Calculated properties

pristine Ta(110), surface Ta atom (bonded to 10 Ta, and to O of the adsorbate; 0.1 Å above the adsorbate-free surface's top heavy atom; one of 3 alike) beside reacted N2O (split into N2 (on Ta) and O (on Ta)), 0.81 nm⁻² coverage / r2SCAN+rVV10 (remark: other products may be lower) / minimum Ta–Ta bond length: 2.78 Å / maximum Ta–Ta bond length: 3.50 Å / d(Ta–O_ads): 2.06 Å